Simulation summary

crystal; symmetry; case; method; remark; result
reaction Ir(C2H4)2(Cp)* → Ir(C2H4)(Cp)* + C2H4* on Ir(100); -; -; harmonic transition-state theory on rev-vdW-DF2; this method missed its lab check on barriers; "log10 of the forward rate constant in s⁻¹ (200 °C) -0.5; log10 of the forward rate constant in s⁻¹ (300 °C) 2.2; log10 of the forward rate constant in s⁻¹ (400 °C) 4.1; log10 of the reaction probability per collision from the gas (300 °C) -1.3"
tantalum nitride; #189; B bound to the N vacancy, B in 5-fold Ta coordination; RPBE on rescaled r2SCAN geometries; not checked against measurements; "binding energy of interstitial B to the vacancy (positive if they attract, without zero-point energy) 4.30 eV; binding energy of interstitial B to the vacancy (positive if they attract, with zero-point energy from r2SCAN) 4.30 eV"
beta-gallium oxide; #12; strontium dopant on a gallium site, charge 0, spin 1/2, on the Ga site with 6 O at a mean 2.00 Å, about C1 symmetry, nucleus: O with 2 Ga at 1.90 to 2.09 Å and 1 Sr at 2.39 Å, with the most spin; DD-PBE0 on HSE06 geometries; a lower, rearranged state exists; "isotropic ¹⁷O hyperfine coupling a -87.9 MHz; axial ¹⁷O hyperfine coupling b (A∥ = a + 2b) -103 MHz; quadrupole coupling eQVzz/h of ¹⁷O -10.7 MHz; net spin on the atom (in its Voronoi cell) 0.669 electrons"
monoclinic hafnium oxide; -; pair made of a sulfur dopant on an oxygen site and hydrogen in an interstitial position, lowest-energy configuration for each charge state; r²SCAN; not checked against measurements; "lowest principal value of the elastic dipole (positive if it expands the crystal) (charge +3, Fermi level at the valence band top) 6.3 eV; middle principal value of the elastic dipole (positive if it expands the crystal) (charge +3, Fermi level at the valence band top) 14.1 eV; highest principal value of the elastic dipole (positive if it expands the crystal) (charge +3, Fermi level at the valence band top) 23.1 eV"
Ta-doped Zn2SnO4 (P4122), 25% Ta_Sn, 3.1×10²¹ cm⁻³; -; neutral dopants on a regular lattice, r2SCAN cell of the dopant-free crystal, SOC off; r²SCAN; not checked against measurements; Fermi level above the conduction band edge (undoped host with as many electrons in jellium) 1.935 eV
amorphous ternary oxide containing gallium and zinc in a mole ratio of 1 to 1; -; "O atom (bonded to 2 Ga and 2 Zn; to 2 Ga and 1 Zn without the defect; 3.05 Å from the defect) at an O vacancy holding one H (charge +1; as H on metal; the missing O was bonded to 2 Ga and 1 Zn; nearest metals Ga at 1.6 Å, Ga at 2.0 Å, Zn at 2.5 Å, Zn at 3.1 Å and Zn at 3.3 Å)"; HSE06 on r2SCAN geometries; "such values missed their lab check; a learned potential made the glass"; quadrupole coupling C_Q of ¹⁷O 3.39 MHz
clean Pd(111); -; ordered monolayer of the amine C8H19N (R-NH2 → RNH2*, R = octyl), molecular coverage 4.36 nm⁻², 2 per periodic cell; rev-vdW-DF2; "this kind of calculation missed its lab check; r2SCAN+rVV10's magnetism here may be an artefact; such tilts were far too large"; mean tilt of the tails from the surface normal 41 degrees
zincblende gallium arsenide; -; copper dopant on a gallium site, N↑ − N↓ equivalent to 2 μB at q = 0 and 1 μB at q = -1; HSE06; such barriers missed their lab check, and real ones can be far lower; Marcus capture barrier (hole capture at charge -1) 0.05 eV
(101)-oriented alpha-cristobalite SiO2 with 4.9 Q3 Si-OH surface sites per nm²; -; "band of the bend of OH bonded to Si (mixed with the Si-O stretch of OH bonded to Si; motion of the slab's own bonds; 3 modes per cell) at the reacting site before the step O-H* + Hf(OMe)4 → O-Hf(OMe)3* + MeOH, in-plane cell area of 1.6 nm²"; r2SCAN+rVV10; such values missed their lab check in r2SCAN+rVV10; "harmonic wavenumber of the band's lowest mode 978 cm-1; harmonic wavenumber of the band's highest mode 983 cm-1"
rearranged form of bare β-Si3N4(0001); -; one impact of a neutral 50 eV Ar atom, incident along the normal, aimed at a point 0.1 Å from the middle of the widest gap between the top atoms, on a line that passes 0.24 Å from N 1.7 Å below the top and 1.54 Å from Si 1.9 Å below the top, slab at 0 K, at the moment of the greatest force on the projectile; r2SCAN molecular dynamics; one trajectory, not a mean; "force on the projectile 28.9 eV/Å; distance from the projectile to the nearest N atom 1.59 Å; kinetic energy of the projectile 35.46 eV"
La2O3 (amorphous); -; reaction La-O + NH3 → La-NH2 + H-O of one molecule with one La-O bond, for one 2.34 Å La–O linkage taken as typical, its attacked La having 7 bonds to O and its outgoing O bridging 4 La at 96°, 102° and 102° to the linkage; PBE0-D3(BJ) on r2SCAN+rVV10 geometries; a learned potential made the glass; "theoretical gap of the cell at Γ (before the molecule comes) 5.65 eV; theoretical gap of the cell at Γ (with the molecule beside it, before it reacts) 5.68 eV"
α-Ga2O3 (R-3c) with Ti on 6.25% of the Ga sites (2.6×10²¹ cm⁻³); -; periodic array of neutral dopants, at the undoped r2SCAN lattice, site symmetry 1; r²SCAN; "not checked against measurements; another form is close in energy, and other methods may prefer it"; "mean nearest-neighbor distance of Ti 2.041 Å; shortest nearest-neighbor distance of Ti 1.933 Å; longest nearest-neighbor distance of Ti 2.104 Å; displacement of Ti from the lattice site 0.04 Å; magnetic moment per dopant 1 μB; mean nearest-neighbor distance of the replaced atom in the undoped host 1.999 Å"
pristine InP(110) surface; -; "etch step *In + *PH2 + HBr(g) → *In-Br + PH3(g) (HBr turning PH2 into PH3; once the site has reacted with 2 HBr), surface area of 1.47 nm² per cell"; RPBE//r2SCAN+rVV10; "not checked against measurements; a lower path may exist; the reference surface relaxed to a lower form"; "activation barrier (from the adsorbed state) 0.14 eV; transition-state energy (relative to the separated reactants) 0.34 eV; reverse barrier (from the adsorbed products) 1.48 eV"
Sc-substituted m-phase Hf0.5Zr0.5O2 (P21/c) with a Sc cation fraction of 12.5% and a compensating O-vacancy fraction of 3.12%; -; in-plane cell vectors of the polar phase's (111) plane scaled by +2% biaxial strain, own orientation of lowest energy, one special quasi-random Hf14Zr14Sc4O62 cell; r2SCAN+rVV10; not checked against measurements; theoretical band gap (counting any defect levels) 4.0 eV
the reaction cyclo[C(CHO)CHCHCHCH]* → cyclo[C(CO)CHCHCHCH]* + H* on Rh(100); -; -; harmonic transition-state theory on RPBE//rev-vdW-DF2; -; "log10 of the forward rate constant in s⁻¹ (200 °C) 5.8; log10 of the forward rate constant in s⁻¹ (300 °C) 7.1; log10 of the forward rate constant in s⁻¹ (400 °C) 8.0; log10 of the backward rate constant in s⁻¹ (300 °C, per site at unit coverages) 4.4"
amorphous In-Ga-Zn oxide (In:Ga:Zn = 2:1:3); -; "Ga atom (bonded to 4 O; 2.58 Å from the defect) at interstitial H (charge +1; as a hydroxyl; nearest metals In at 2.6 Å, Ga at 2.6 Å, In at 2.7 Å, In at 3.1 Å and In at 3.2 Å)"; LAK on r2SCAN geometries; "such values missed their lab check; a learned potential made the glass; includes a lasting rearrangement of the glass"; quadrupole coupling C_Q of ⁷¹Ga 8.2 MHz
acetylacetone (enol) adsorbed on bare NiO(100); -; coverage 0.73 per nm², intact; HSE06-D3//r2SCAN+rVV10; "not checked against measurements; no Hubbard U"; adsorption energy (negative if bound) -1.08 eV
B2H6 adsorbed on bare GaN(10-10); -; coverage 1.01 per nm², intact; r2SCAN+rVV10; at best metastable, as a reacted form is lower in r2SCAN+rVV10; "net Bader charge on the adsorbate 0.01 e; vacuum level shift on adsorption -0.47 eV"
bare SnO2(110) in the rutile structure; -; "band of the antisymmetric Sn-O stretch of O bonded to Hf and three Sn (the higher in wavenumber of 2 such; one mode per cell) at the reacting site after the step HfCl4 → HfCl3* + Cl*, in-plane cell area of 1.3 nm²"; PBEsol; "not checked against measurements; the product may have lower forms; less sure, as it couples to atoms that were held; rough, from few k-points"; infrared intensity (per cell, summed over both in-plane directions) 660 km/mol
InAlP2; #115; titanium in an interstitial position; r²SCAN; -; "Bader charge of the Ti atom (defect charge +4) 1.55 e; Bader charge of the Ti atom (defect charge +3) 1.43 e; Bader charge of the Ti atom (defect charge +2) 1.29 e; Bader charge of the Ti atom (defect charge +1) 1.05 e; Bader charge of the Ti atom (defect charge 0) 0.98 e"
bare Cu2O(111); -; "Ga atom (in C4H10Ga; bonded to 2 C, and to 2 O of the surface) of reacted GaEt3 (split into C4H10Ga (on O) and C2H5CuO (with CuO from the slab, with no bond to the surface)), coverage 0.81 per nm²"; HSE06 ΔSCF on r2SCAN+rVV10 geometries; "its lab check passed, but had no case like this; another termination may be more stable; the surface is metastable, as it has a lower form; includes a rearrangement of the slab; its calibration, in a metal, may not carry over; other products may be lower"; core-level Ga 2p3/2 binding energy (from the vacuum level of the adsorbate-free surface, calibrated to one measured line) 1121.89 eV
(10-10) face of AlN whose topmost Al atoms each carry one NH2 and whose topmost N atoms each carry one H; -; "band of the rock of NH2 bonded to Al (mixed with the wag of NH2 bonded to Al; the higher in wavenumber of 2 such; one mode per cell) at the reacting site after the step N-H* + HfCl4 → N-HfCl3* + HCl, in-plane cell area of 0.9 nm²"; r2SCAN+rVV10; "noisy force constants; the product may have lower forms"; share of the named motion in the band 40 %
IGZO; #10; pair made of a lithium dopant on a zinc site and fluorine in an interstitial position, Ga and Zn ordered in rows, charge +1, spin 3/2, about C1 symmetry, nucleus: Zn with 4 O at 1.94 to 1.98 Å, 4.22 Å from the atom with the most spin; PBEsol on HSE06 geometries; the isotropic part lacks core polarization; "isotropic ⁶⁷Zn hyperfine coupling a -5.57 MHz; axial ⁶⁷Zn hyperfine coupling b (A∥ = a + 2b) 1.17 MHz"
GeS2 (amorphous); -; one triplet O2 molecule; r2SCAN on r2SCAN+rVV10 geometries; "not checked against measurements; a learned potential made the glass; the search can miss sites where the gas takes an electron or reacts"; solution energy at the lowest site (from the free gas, negative if bound, median over 5 cells) -0.05 eV
a shorted capacitor of tetragonal (P4mm) PbZr0.5Ti0.5O3 (001) between V(001) electrodes; -; 17 cation planes thick, ending in PbO, ordered alloy, bcc V strained to fit the film, single domain; LDA on r2SCAN+rVV10 geometries; "the same calculation in HSE06 missed its lab check; the electrode is strained by up to 5.3%; an interface reacted"; "electron barrier (interface that the polarization points away from) 0.68 eV; electron barrier (interface that the polarization points toward) 0.36 eV; hole barrier (interface that the polarization points away from) 1.66 eV; hole barrier (interface that the polarization points toward) 1.98 eV"
RuOF4 + SiH2Cl2 → RuO(SiHCl2)F3 + HF (silylation, gas phase); -; -; PBE0-D3(BJ)//ωB97X-D3(BJ); not checked against measurements; activation enthalpy at 298 K (from separated reactants, singlet path) 117.7 kJ/mol
the aqueous oxidation of the Cd-S bond of Cd(OH)(H2O)2-SH (a cluster model of CdS) by H2O2; -; 3 further explicit waters, etchant at 1 mol/L, multistep oxidation; PBE0-D3(BJ)/SMD//B3LYP-D4; "this method missed its lab check; the metal has fewer neighbors than in many solids, so may react far more easily than its film; the metal may hold too few waters; ωB97M-V's barriers on metals are below measured ones"; "Gibbs energy barrier at 25 °C (largest rise from the reactants or any minimum reached first) 117.8 kJ/mol; log10 of the Eyring rate per bond in s⁻¹ (25 °C, 1 mol/L of etchant) -7.8"
amorphous ternary oxide containing indium and gallium in a mole ratio of 1 to 1; -; "In atom (neighbours O at 2.08, 2.12, 2.16, 2.19 and 2.23 Å; nearest metal In at 3.23 Å; 3.54 Å from the defect) at an O vacancy (charge +2; the missing O was bonded to 3 In and 1 Ga; nearest metals In at 2.0 Å, In at 2.1 Å, Ga at 2.3 Å, In at 2.5 Å and Ga at 3.3 Å)"; LAK on r2SCAN geometries; "such values missed their lab check, which had only other elements; a learned potential made the glass"; "quadrupole coupling C_Q of ¹¹⁵In 121 MHz; field-gradient asymmetry η 0.72"
N2O on Ru(0001) with 9.8 preadsorbed CO per nm²; -; in-plane cell area 1.02 nm²; RPBE//rev-vdW-DF2; "the same calculation in rev-vdW-DF2 missed its lab check on clean surfaces; an adsorbed state may be short-lived"; change in adsorption energy from the clean surface (positive if weaker) 0.32 eV
zinc-blende ZnS; F-43m; Be on Zn's site; r2SCAN with HSE06 band edges; -; only stable charge 0.00 e
initially clean m-ZrO2(001) after O → 2 F exchange at 5.6 O/nm² (rearranged structure); -; surface area of 1.07 nm² per cell; r2SCAN+rVV10; from a provisional projection; "mean ICOHP of the intact back bonds to O before the modification (surface Zr bonded to 2 F of the added atoms) -4.46 eV; mean ICOHP of the intact back bonds to O after the modification (surface Zr bonded to 2 F of the added atoms) -4.56 eV"
zircon-type hafnium silicate; -; pair made of a nitrogen dopant on an oxygen site and hydrogen in an interstitial position, charge +2, atom: O with 1 N at 1.51 Å, 1 Si at 1.75 Å and 2 Hf at 2.42 to 2.43 Å, 1.5 Å from the defect; r²SCAN; -; "Bader charge of O (ground state) -1.02 e; change in the Bader charge of O (from the perfect crystal) 0.46 e"